Task: estimate the DFT (r2SCAN) result for trigonal CaIn2Ge2 (P-3m1, no. 164).
Answer: enthalpy of formation -0.4 eV per atom

Q: What does DFT (PBEsol) give for tetragonal TaMo2Ga (P4/mmm, no. 123)?
A: The enthalpy of formation is -0.1 eV per atom.

Task: estimate the MS1 result for rhombohedral HfZn3Ga3 (R-3m, no. 166) (remark: doubtful: it includes the strain energy of another functional's geometry).
Answer: enthalpy of formation -0.2 eV per atom

Q: What does WC give for hexagonal Y3Sc3RhSi2 (P-62m, no. 189)?
A: The enthalpy of formation is -0.7 eV per atom.

Task: estimate the optB88-vdW result for rhombohedral Mg2CdHg4Te7 (R3m, no. 160) (remark: doubtful: it includes the strain energy of another functional's geometry).
Answer: enthalpy of formation -0.4 eV per atom

Task: estimate the PET-OMat-S (machine-learned potential) result for hexagonal PdCu2Sn2 (P-6m2, no. 187).
Answer: enthalpy of formation -0.1 eV per atom

Q: What does DFT (LDA) give for YMgPd6 (P4/mmm)?
A: The enthalpy of formation is -0.7 eV per atom.

Task: estimate the MACE-MPA-0 (machine-learned potential) result for orthorhombic Bi2SSe2 (Pnnm, no. 58).
Answer: enthalpy of formation -0.3 eV per atom